Calculated properties

AgCu2Zn (No. 99) by r²SCAN → ΔEf 0.01 eV atom⁻¹
AlFeHfIr (No. 216) by r²SCAN → ΔEf -0.71 eV atom⁻¹